Simulation summary

r-TiAl2
functional: r²SCAN
phonon energy ħω below which 50% of the resistivity ρ(77 K) arises: 24 meV

ZrHg3 (Pm-3m)
functional: PBEsol + spin-orbit coupling
phonon energy ħω below which 50% of the resistivity ρ(77 K) arises: 7.3 meV

YAu2Si2 (I4/mmm)
functional: r²SCAN
phonon energy ħω below which 50% of the resistivity ρ(77 K) arises: 8.5 meV

ZrAs2 (zirconium diarsenide) (Pnma)
functional: r²SCAN
phonon energy ħω below which 50% of the resistivity ρ(77 K) arises: 18 meV

V7Ge (Pm-3)
functional: r²SCAN
phonon energy ħω below which 50% of the resistivity ρ(77 K) arises: 21 meV

Nb3Te (Pm-3n)
functional: PBEsol + spin-orbit coupling
phonon energy ħω below which 50% of the resistivity ρ(77 K) arises: 18 meV

HoNiGe3 (Cmmm)
functional: r²SCAN
phonon energy ħω below which 50% of the resistivity ρ(77 K) arises: 12 meV

LaRh2Si2 (I4/mmm)
functional: r²SCAN
phonon energy ħω below which 50% of the resistivity ρ(77 K) arises: 14 meV

NdCuSi (P63/mmc)
functional: r²SCAN
phonon energy ħω below which 50% of the resistivity ρ(77 K) arises: 14 meV

OsB2 (osmium diboride) (P63/mmc)
functional: PBEsol + spin-orbit coupling
phonon energy ħω below which 50% of the resistivity ρ(77 K) arises: 16 meV

fluorite-type AuGa2
functional: PBEsol + spin-orbit coupling
phonon energy ħω below which 50% of the resistivity ρ(77 K) arises: 7.4 meV

CuS2 (copper disulphide) (Pnnm)
functional: r²SCAN
phonon energy ħω below which 50% of the resistivity ρ(77 K) arises: 14 meV